First-principles data

Bi-doped Si$_3$Ge (P-4m2, 0.694% of Si sites substituted, 2.5×10²⁰ cm⁻³), ordered alloy, periodic array of neutral dopants, site beside 2 Si and 2 Ge, at the undoped r2SCAN lattice, site symmetry mm2
functional: r²SCAN
remark: the same calculation in HSE06 missed its lab check; another form is close in energy, and other methods may prefer it
relative change in optical effective mass due to spin-orbit coupling for the undoped host with rigid bands at the same electron density: 0.0 %

4H-silicon carbide, B at an interstitial site, 4H, q = +3, without phonon-carrier scattering, n$_{def}$ = 1×10²⁰ cm⁻³
functional: PBEsol (partly with r²SCAN force constants) + T-matrix and Boltzmann transport
remark: the same calculation in r2SCAN missed its lab check on dopants that give free carriers; the defect's scattering is probably a little low; from a small supercell, whose images affect the defect strongly
in-plane (⊥ c) lattice thermal conductivity at room temperature: 322 W m⁻¹ K⁻¹
phonon thermal conductivity parallel to the c-axis at room temperature: 277 W m⁻¹ K⁻¹

bare Ru(0001), Cl atom (in BCl2; bonded to B, and to Ru of the surface; one of 2 alike) of reacted BCl3 (split into BCl2 (on Ru) and Cl (on Ru)), coverage 0.99 per nm²
functional: r²SCAN ΔSCF on r²SCAN+rVV10 geometries
remark: its lab check passed, but had no case like this; other products may be lower
Cl 2p3/2 binding energy (referenced to the Fermi level, calibrated to one measured line): 199.12 eV

Si(100)-(2×1), with one H on each dimer atom, etch step (*Ge)2(*GeH)SiH + HCl(g) → (*Ge)(*GeH)SiHCl + *GeH (HCl breaking the Si-Ge back bond; Ge in place of three of the site's Si neighbours), 1.18 nm² cell
functional: r²SCAN+rVV10
ΔZPE of adsorption before reaction: 0.03 eV

amorphous In-Ga-Zn oxide (In:Ga:Zn = 4:2:3), O atom (bonded to 1 In, 1 Ga and 2 Zn; 3.59 Å from the defect) at interstitial H (charge -1; as H on metal; nearest metals In at 1.8 Å, In at 2.0 Å, Ga at 2.1 Å, In at 2.6 Å and In at 3.5 Å)
functional: r²SCAN
remark: not checked against measurements; a learned potential made the glass; usually not the lowest form at this charge; without the cell's charged background, about 0.2 eV higher per unit of positive charge; with the core hole its sign may differ
O 1s binding energy shift in the initial-state approximation, relative to the O mean in the pristine film: 0.25 eV
O 1s binding energy shift in the initial-state approximation, relative to the same atom without the defect: -0.01 eV

gas-phase electron-impact dissociative ionization In(O)H + e⁻ → O⁺ + InH + 2e⁻
functional: B2GP-PLYP-D3(BJ)//ωB97X-D3(BJ)
remark: not checked against measurements
thermodynamic threshold energy at 0 K: 17.08 eV

In$_2$O$_3$ in the amorphous phase, In atom (bonded to 5 O at 2.09 to 2.27 Å), defect-free, melt-quenched sample 2
functional: r²SCAN with semicore states
remark: such values missed their lab check, which had only other elements; a learned potential made the glass
C_Q (e²qQ/h) of ¹¹⁵In: 148 MHz

the aqueous equilibrium [Ir(H2O)6]³⁺ + NH3 ⇌ [Ir(NH3)(H2O)5]³⁺ + H2O
functional: ωB97M-V/SMD//B3LYP-D4 with 12 explicit outer waters plus a DLPNO-CCSD(T) correction found without them
remark: the same calculation in ωB97M-V/SMD missed its lab check; the method's mean absolute error on like measurements is 2.3 log units
base-10 logarithm of the binding constant K at 25 °C: 13.2